Formula, Symmetry, Method, Remark, ΔE_mix vs. Fm3̄m Cs₂KMoBr₆ and Fm3̄m Cs₂KMoCl₆ [meV atom⁻¹]
Cs2KMoBr4Cl2, I4/mmm, MACE-MPA-0+D3(BJ) (machine-learned potential), doubtful: the cell and its end members may not have kept one structure, -1.114